DFT results

With r2SCAN + SOC, we obtain for Cd2Sn2As3P [C2] (remark: The undoped crystal's own electrons and holes change the coefficient by 10 μV/K or more up to 10¹⁸ per cm³ at 300 K, up to 10¹⁹ at 600 K and up to 10¹⁹ at 900 K, and the second set's often at heavier doping and lower temperature too. Those values, of which some even have their sign reversed, hang on the gap, and on giving electrons and holes the same relaxation time. r2SCAN usually makes a gap too narrow. HSE06 gives these bands a gap of 0.50 eV) a undoped Seebeck coefficient (300 K) of -219 μV/K, a undoped Seebeck coefficient (600 K) of -123 μV/K and a undoped Seebeck coefficient (900 K) of -89 μV/K.